According to r2SCAN+rVV10//rev-vdW-DF2, PH3 adsorbed on the Al/Ni-terminated NiAl(110) surface (remark: the same calculation in rev-vdW-DF2 missed its lab check) has an adsorption energy (negative if bound) of -1.12 eV.